First-principles data

Task: estimate the ωB97M-V//r²SCAN+rVV10 result for the reaction GaCl3 → GaCl2* + Cl* at a full inhibitor layer of aniline (bound by aniline + OH* → C6H6N* + H2O; 4.2 per nm²), less one molecule per cell, on a-HfO2 (6.7 OH/nm²) (1.19 nm² surface unit cell) (remark: not checked against measurements; in the adsorbed product the ligand only bridges to the surface; one patch of a glass that a learned potential made).
Answer: ΔE_rxn (separated reactants → adsorbed products) -0.97 eV

Task: estimate the optB88-vdW//r²SCAN+rVV10 result for the reaction [CH3O]* + Ru(tmm)(CO)3 → [CH3O]Ru(tmm)(CO)2* + CO (Ru(tmm)(CO)3 = tricarbonyl(trimethylenemethane)ruthenium) at a full inhibitor layer of trimethoxy(phenyl)silane (bound by SiPh(OMe)3 → SiC8H11O2* + CH3O*; 1.1 per nm²) on bare TiN(100) slab (1.78 nm² surface unit cell) (remark: not checked against measurements).
Answer: ΔE_rxn (separated reactants → adsorbed products) -0.10 eV and ΔE, separated reactants → separated products 0.55 eV

Task: estimate the rev-vdW-DF2//r²SCAN+rVV10 result for the reaction O-[C4H12NSi]* + Mo(NMe2)4 → O-Mo(NMe2)3* + [C4H12NSi]NMe2 (Mo(NMe2)4 = tetrakis(dimethylamido)molybdenum) at a full inhibitor layer of bis(dimethylamino)dimethylsilane (bound by SiMe2(NMe2)2 + H* → SiC4H12N* + C2H7N; 2.1 per nm²) on a-SiO2 (4.1 OH/nm²) (1.45 nm² surface unit cell) (remark: not checked against measurements; its electronic state is in doubt; one patch of a glass that a learned potential made; the slab has a lower form).
Answer: ΔE_rxn (separated reactants → adsorbed products) 1.24 eV